Compound & Space group & Case & Theory & Remark & Mean outward shift of the defect site's first shell of neighbours [Å] & Largest shift of a host atom [Å] \\
\hline
tetragonal Lu2NbVO8 & I-4 & neutral lutetium monovacancy (v_{Lu}) (site 1 of 2), 24-atom simulation cell & PBEsol & - & 0.130 & 0.257 \\
trigonal Ga6AsSb5 & P3m1 & neutral antimony monovacancy (V_{Sb}) (site 1 of 5), 36-atom simulation cell & LDA & - & -0.425 & 0.589 \\
monoclinic ordered Sc0.75Al0.25N & C2/m & neutral nitrogen monovacancy (V_{N}) (next to 1 Al and 5 Sc), 32-atom simulation cell & PBEsol & - & 0.075 & 0.106 \\
cubic TiNbRuMo & F-43m & neutral ruthenium-on-titanium antisite (Ru_{Ti}), 32-atom simulation cell & PBEsol & - & 0.011 & 0.033 \\
monoclinic ordered Ge0.25Si0.75O2 & P2/m & neutral silicon monovacancy (V_{Si}) (site 2 of 2), 48-atom simulation cell & PBE & - & 0.144 & 0.176 \\
rhombohedral BeGePAs & R3m & neutral beryllium monovacancy (V_{Be}), 28-atom simulation cell & PBEsol & - & -0.180 & 0.181 \\
trigonal TaWMo2S8 & P3m1 & neutral tantalum-on-molybdenum antisite (Ta_{Mo}) (site 1 of 2), 36-atom simulation cell & r2SCAN+D3(BJ) & - & 0.028 & 0.031 \\
monoclinic ordered Ge0.9375Si0.0625 & Pm & neutral germanium monovacancy (V_{Ge}) (site 14 of 15), 32-atom simulation cell & PBE & - & -0.202 & 0.427 \\
monoclinic In3P2Sb & P2 & neutral phosphorus monovacancy (V_{P}) (site 2 of 3), 24-atom simulation cell & PBEsol & - & -0.229 & 0.506 \\
monoclinic LuNbO4 & P2/c & neutral lutetium monovacancy (V_{Lu}), 24-atom simulation cell & r²SCAN & - & 0.179 & 0.311 \\
orthorhombic IrWO5 & Amm2 & neutral oxygen monovacancy (V_{O}) (next to 2 Ir and 1 W), 28-atom simulation cell & PBE & - & -0.153 & 0.233 \\
tetragonal Al3AsSb2 & P-4m2 & neutral antimony monovacancy (V_{Sb}) (site 3 of 3), 24-atom simulation cell & PBE & - & -0.246 & 1.159 \\
orthorhombic Ga5Al2Sb7 & Imm2 & neutral gallium monovacancy (V_{Ga}) (site 2 of 3), 28-atom simulation cell & PBEsol & - & -0.389 & 0.521 \\
monoclinic ordered In0.4Al0.6As & Cm & neutral arsenic monovacancy (V_{As}) (next to 4 Al), 30-atom simulation cell & PBEsol & - & -0.173 & 0.499 \\
cubic ordered Al0.75Ga0.25P & P-43m & neutral aluminum monovacancy (V_{Al}), 32-atom simulation cell & PBEsol & - & -0.114 & 0.115 \\
trigonal Ga5AlP4As2 & P3m1 & neutral phosphorus monovacancy (V_{P}) (site 3 of 4), 36-atom simulation cell & PBEsol & - & -0.210 & 0.343 \\
tetragonal ZrTaC2 & P4/mmm & neutral tantalum-on-zirconium antisite (Ta_{Zr}), 32-atom simulation cell & PBEsol & - & -0.044 & 0.046 \\
rhombohedral Au5Sb & R32 & neutral gold monovacancy (V_{Au}) (next to 10 Au and 2 Sb), 24-atom simulation cell & PBEsol & - & -0.055 & 0.194 \\
trigonal ordered Hg0.5Zn0.5Te & P3m1 & neutral tellurium-on-mercury antisite (Te_{Hg}), 36-atom simulation cell & PBEsol & - & 0.117 & 0.410 \\
wurtzite SnC & P6_3mc & neutral tin-on-carbon antisite (Sn_{C}), 36-atom simulation cell & PBE & - & 0.361 & 0.409 \\
hcp Cu & - & neutral copper vacancy (V_{Cu}), 36-atom simulation cell & r²SCAN & - & -0.026 & 0.026 \\
cubic Mn & Fm-3m & neutral manganese vacancy (V_{Mn}), 27-atom simulation cell & PBE & doubtful & 0.008 & 0.014 \\
trigonal In3PAs2 & P3m1 & neutral arsenic monovacancy (V_{As}) (site 2 of 2), 24-atom simulation cell & PBEsol & - & -0.253 & 0.713 \\
rhombohedral Cu4SnP10 & R3m & neutral copper monovacancy (V_{Cu}) (3-fold site), 30-atom simulation cell & r²SCAN & - & -0.077 & 0.093 \\
inverse spinel Cd2SnO4 & Imma & neutral Cd vacancy (6-fold site), 28-atom cell & PBEsol & - & 0.101 & 0.146 \\
monoclinic Ge5Si & Cm & neutral germanium monovacancy (V_{Ge}) (next to 2 Ge and 2 Si), 30-atom simulation cell & PBE & - & -0.270 & 0.365 \\
GeSSe & P3m1 & neutral Se-on-S antisite (site 1 of 2), 24-atom cell & PBE+D3(BJ) & - & 0.024 & 0.025 \\
TaRuSb & F-43m & neutral Ru-on-Sb antisite, 24-atom cell & r²SCAN & - & -0.062 & 0.062 \\
trigonal CaAl2Si2 & P-3m1 & neutral silicon monovacancy (V_{Si}), 30-atom supercell at +1% (0001) epitaxial strain & PBE & - & -0.069 & 0.156 \\
scheelite-type SrMoO4 & I41/a & neutral Sr vacancy, 24-atom cell & PBE & - & 0.116 & 0.328 \\
tetragonal TiPt8 & I4/mmm & neutral titanium-on-platinum antisite (Ti_{Pt}) (next to 11 Pt and 1 Ti), 27-atom simulation cell & PBE & - & -0.035 & 0.102 \\
tetragonal ordered TiW0.5Mo0.5Al6 & I4/mmm & neutral aluminum-on-titanium antisite (Al_{Ti}), 32-atom simulation cell & PBEsol & - & 0.028 & 0.036 \\